* Al3 Co1 Ta2 (R-3m, no. 166): PBEsol DOS within ~0.4 eV of E_F 0.751 states/eV per atom
* Ag2 Ba1 Ge2, (100) thin film, approximately 9 Å thick: HSE06 (remark: doubtful) DOS within ~0.2 eV of E_F 0.369 states/eV per atom
* C4 Ta2 Ti1 W1 (Cmmm, no. 65), neutral tantalum-on-tungsten antisite (Ta_{W}), 32-atom cell, μ_i = μ_i(pure element): PBEsol formation energy E_f -1.51 eV
* As3 B2 Ga1 (Cm, no. 8): PBEsol (remark: doubtful: it relaxed to a cell whose proportions differ from the given one's by over 8%) average volume per atom 16.2 Å³/atom
* rutile TiO2 (P42/mnm, no. 136): DD-RSH-CAM calculated bandgap energy 4.00 eV; vs experiment: band gap = 3.0 eV (rutile, bulk)
* Hg4 Mg1 Se6 Zn1 (Cm, no. 8): PBEsol average distance between Mg and its 4 nearest neighbours 2.573 Å, average distance between Zn and its 4 nearest neighbours 2.459 Å
* ordered ZrSe0.5Te1.5 (Pm, no. 6): HSE06+D3(BJ) DOS within ~0.2 eV of E_F 0.070 states/eV per atom
* Hg2 S3 Se2 Zn3 (R3m, no. 160), bromine-for-selenium substitution (Br_{Se}) (site 1 of 2), site fraction 1/8: SevenNet-l3i5+D3(BJ) (machine-learned potential) substitutional energy -0.64 eV